Simulation summary

* cadmium copper tungsten oxide (CdCuW$_{2}$O$_{8}$) (space group P2): PET-OMAD-S (machine-learned potential) (remark: without LO-TO splitting) top zone-centre optical mode 854 cm⁻¹